Simulation summary

We ran vdW-DF2 on Zr4Ni5Ag3Sn4 (space group P-43m) and found that its density of states within about 0.4 eV of the Fermi level is 0.450 states/eV per atom.
We ran r2SCAN meta-GGA on MnFe4Pt3 (space group Pm) (-1% biaxial strain in the (001) plane) and found that its density of states within about 0.4 eV of the Fermi level is 0.666 states/eV per atom, its largest spin moment on one atom is 3.812 μB, its energy relative to the unstrained cell is 2.774 meV/atom and its mean in-plane stress, positive in tension is -3.240 GPa.